Calculated properties

gas-phase dissociation MnCp(CO)(NH3) → MnCp(NH3) + CO | B2GP-PLYP-D3(BJ)//ωB97X-D3(BJ) (remark: not checked against measurements; a ground state's spin is unsure; spin-contaminated) | bond dissociation energy at 0 K: 0.63 eV
gas-phase dissociation Ti(NMe2)3(SMe) → Ti(NMe2)3 + SMe | B2GP-PLYP-D3(BJ)//ωB97X-D3(BJ) (remark: not checked against measurements) | bond dissociation energy at 0 K: 3.66 eV
the gas-phase dissociation PtHMe(cod) → PtHMe + cod, cod: 1,5-cyclooctadiene | PBE0-D3(BJ)//ωB97X-D3(BJ) (remark: not checked against measurements) | bond dissociation energy at 0 K: 2.67 eV
gas-phase dissociation Pt(CO)3(NMe3) → Pt(CO)2(NMe3) + CO | ωB97M-V//ωB97X-D3(BJ) (remark: not checked against measurements) | bond dissociation energy at 0 K: 0.69 eV
the gas-phase dissociation IrCp(vtms)(CO) → Ir(vtms)(CO) + Cp, vtms: vinyltrimethylsilane | r2SCAN-D4//ωB97X-D3(BJ) (remark: not checked against measurements) | bond dissociation energy at 0 K: 3.92 eV
gas-phase dissociation CoCp(NH3) → CoCp + NH3 | CCSD(T)//ωB97X-D3(BJ) (remark: not checked against measurements; some of this molecule's thresholds have a large triples correction) | bond dissociation energy at 0 K: 1.42 eV
the gas-phase dissociation TiCl4(thf) → TiCl4 + THF, thf: tetrahydrofuran | PBE0-D3(BJ)//ωB97X-D3(BJ) (remark: not checked against measurements) | bond dissociation energy at 0 K: 0.56 eV
gas-phase dissociation GaBr3(SMe2) → GaBr2(SMe2) + Br | CCSD(T)//ωB97X-D3(BJ) (remark: not checked against measurements) | bond dissociation energy at 0 K: 3.79 eV
gas-phase dissociation Pd(NH2)(hfac) → Pd(hfac) + NH2, hfac: hexafluoroacetylacetonato | ωB97M-V//ωB97X-D3(BJ) (remark: not checked against measurements) | bond dissociation energy at 0 K: 1.94 eV
gas-phase dissociation BF3(thf) → BF2(thf) + F, thf: tetrahydrofuran | CCSD(T)//ωB97X-D3(BJ) (remark: not checked against measurements) | bond dissociation energy at 0 K: 7.49 eV
gas-phase dissociation MnCp(CO)2(PH3) → MnCp(CO)(PH3) + CO | ωB97M-V//ωB97X-D3(BJ) (remark: not checked against measurements; the double hybrid and the other functionals disagree; a ground state's spin is unsure) | bond dissociation energy at 0 K: 1.70 eV
gas-phase dissociation BCl2(hmds) → BCl(hmds) + Cl, hmds: bis(trimethylsilyl)amido | B2GP-PLYP-D3(BJ)//ωB97X-D3(BJ) (remark: not checked against measurements) | bond dissociation energy at 0 K: 4.88 eV
gas-phase dissociation VCl3(NEt2) → VCl2(NEt2) + Cl | PBE0-D3(BJ)//ωB97X-D3(BJ) (remark: not checked against measurements; a structure keeps a stray imaginary mode) | bond dissociation energy at 0 K: 3.32 eV
the gas-phase dissociation Sb(tBu)Cl2 → SbCl2 + tBu | r2SCAN-D4//ωB97X-D3(BJ) (remark: not checked against measurements) | bond dissociation energy at 0 K: 1.96 eV
gas-phase dissociation Co(C2Me2)(CO)2(NO) → Co(C2Me2)(CO)2 + NO, C2Me2: 2-butyne | PBE0-D3(BJ)//ωB97X-D3(BJ) (remark: not checked against measurements) | bond dissociation energy at 0 K: 1.02 eV
gas-phase dissociation Se(NH2)(NEt2) → Se(NEt2) + NH2 | B2GP-PLYP-D3(BJ)//ωB97X-D3(BJ) (remark: not checked against measurements) | bond dissociation energy at 0 K: 2.09 eV